SiHF3* ⟶ SiHF2* + F* dissociation on the mixed Ru/Si-terminated (110) facet of RuSi (CsCl type)
functional: harmonic transition-state theory on rev-vdW-DF2
remark: this method missed its lab check on barriers; the barrier may be too low, as DFT didn't follow the whole path; it probably has a faster way to split; DFT didn't follow the whole path
lg(k_rev/s⁻¹) at 300 °C, site-normalised, unit coverages: -0.3
reactive sticking coefficient at 300 °C (log10): -10.4

the reaction SiClI2* → SiI2* + Cl* on Si-terminated tetragonal MoSi2(112)
functional: harmonic transition-state theory on optB88-vdW//rev-vdW-DF2
remark: the same calculation in rev-vdW-DF2 missed its lab check on barriers; a pose with a barely broken bond is lower; the saddle is mainly another motion than the bond's breaking
lg(k_rev/s⁻¹) at 300 °C, site-normalised, unit coverages: 6.4

SiH3OC(CH3)(CHC(CH3)(O))* → SiH3* + acac* on Rh(211), acac: acetylacetonate
functional: harmonic transition-state theory on r²SCAN+rVV10//rev-vdW-DF2
remark: the same calculation in rev-vdW-DF2 missed its lab check on barriers; a bond is so stretched that an adsorbate may be little more than its pieces; the path may rise further; it probably has a faster way to split; only an estimate, as no saddle converged; the slab's lower magnetic state isn't used; further bonds break past the saddle
lg(k_rev/s⁻¹) at 300 °C, site-normalised, unit coverages: -6.4

reaction Ru(EtCp)(dmpd)* + O* → Ru(cyclo[C(CHCH3)CHCHCHCH])(dmpd)* + OH* on Ru(0001), dmpd: 2,4-dimethylpentadienyl
functional: harmonic transition-state theory on rev-vdW-DF2
remark: this method missed its lab check on barriers; no saddle, and the path may rise further
lg(k_rev/s⁻¹) at 300 °C, site-normalised, unit coverages: -16.6

WHCl5* + H* → WCl5* + H2* step on the (110) surface of W
functional: harmonic transition-state theory on RPBE//rev-vdW-DF2
remark: only an estimate, as no saddle converged
lg(k_rev/s⁻¹) at 300 °C, site-normalised, unit coverages: -6.3

reaction of adsorbed MoOCl4 with adsorbed B to give adsorbed MoOCl3 and adsorbed BCl on Mo(110) pre-covered with 23.2 B atoms per nm², 1.12 nm² surface supercell
functional: harmonic transition-state theory on r²SCAN+rVV10//rev-vdW-DF2
remark: the same calculation in rev-vdW-DF2 missed its lab check on clean surfaces' barriers; the barrier may be too high, as the path starts above the reactants' lowest state; DFT didn't follow the whole path
lg(k_rev/s⁻¹) at 300 °C, site-normalised, unit coverages: -12.3

BBB* -> B2* + B* on PtSi(011) with Si termination, in the b < a < c setting
functional: harmonic transition-state theory on rev-vdW-DF2
remark: this method missed its lab check on barriers; the surface itself rearranges; a lower minimum than the products' lies just after the saddle
lg(k_rev/s⁻¹) at 300 °C, site-normalised, unit coverages: 11.6

reaction Cu(P(CH3)3)(acac)* + H* → Cu(P(CH3)3)* + Hacac* on Al-terminated θ-CuAl2(001), Hacac: acetylacetone (enol), acac: acetylacetonate
functional: harmonic transition-state theory on optB88-vdW//rev-vdW-DF2
remark: the same calculation in rev-vdW-DF2 missed its lab check on barriers; the barrier may be far too high, as the path may not begin at the reactant's lowest pose; probably too high; only an estimate, as no saddle converged
lg(k_rev/s⁻¹) at 300 °C, site-normalised, unit coverages: 3.1